Calculated properties

| compound | space group | functional | result |
|---|---|---|---|
| MgFe2O(PO4)2 | Pnma | HSE06 | calculated bandgap energy 3.29 eV |
| orthorhombic Y2AuAl | Amm2 | r2SCAN | C44 19.7 GPa; C55 54.1 GPa; C66 64.3 GPa |
| orthorhombic Sc11Mg9Co4 | Cmmm | r2SCAN | net magnetic moment μ 0.01 μ_B/atom |
| orthorhombic Zr6C2O | Pnnm | r2SCAN | Zr-4d N(EF) per eV per Zr atom 0.82; C-2p N(EF) per eV per C atom 0.18; O-2p N(EF) per eV per O atom 0.080 |
| monoclinic K3Fe(CN)6 | - | r2SCAN | C46 -1.6 GPa |
| CsRbHfO3 | C2/c | r2SCAN | O 2p orbital occupancy per atom 5.1; barycentre of the filled part of the O 2p band referenced to the valence band edge Ev -1.28 eV |
| TlIn2TiBr6 | P-1 | r2SCAN+U+rVV10 | m(Ti) 0.88 Bohr magnetons |
| C18H30F2O2P2 | P-1 | r2SCAN+rVV10 | P-site Vzz -12.3 ×10²¹ V/m²; EFG asymmetry parameter η at the P site 0.42; O-site Vzz 15.6 ×10²¹ V/m²; EFG asymmetry parameter η at the O site 0.76; modulus of the oxygen nuclear quadrupole coupling e²Qq/h 9.65 MHz; highest O NQR frequency 2.66 MHz |
| monoclinic Na(CH4ON2)Cl·H2O | C2 | r2SCAN+rVV10 shifted to the HSE06 gap | refractive index at 589 nm at 7° to the c axis 1.51; refractive index n along [010] at λ = 589 nm 1.54; refractive index nearly perpendicular to (100) at a wavelength of 589 nm 1.61 |
| rhombohedral La3Rh8Au | R-3m | r2SCAN | C11 236 GPa; C12 133 GPa; C13 98.7 GPa; C33 223 GPa; C44 38.2 GPa; C14 14.0 GPa |
| rhombohedral TlAl(BO3)2 | R-3 | r2SCAN | modulus of the oxygen nuclear quadrupole coupling e²Qq/h 5.09 MHz; highest O NQR frequency 1.51 MHz |
| tetragonal La2MgPd3Zn4 | P-4m2 | r2SCAN | imaginary dielectric function ε2 (interband only) at 3 eV 8.3; imaginary dielectric function ε2 (interband only) at 5 eV 4.7 |